Simulation summary

Cs₃NaW₂O₈ (space group P-3m1) by r²SCAN => hydrostatic bulk modulus 26.7 GPa
LiCuSnO4 (space group C2/m) by r²SCAN => spacing between the uppermost valence band and the next one of like spin 0.01 eV